Computed values

At the rev-vdW-DF2 level, the reaction Al(N(CH3)2)2(Cp)* → Al(N(CH3)2)2* + (Cp)* on Al/Cu-terminated η2-CuAl(001) (axes b < c < a) (remark: the barrier may be too low, as DFT didn't follow the whole path) shows a breaking Al-C bond distance at the TS of 2.93 Å, a ν_imag of the transition state (magnitude, slab frozen) of 27 1/cm, a Q_ads^TS (Bader, net) of -0.62 e and a ZPE(TS) − ZPE(reactant state) of -0.02 eV.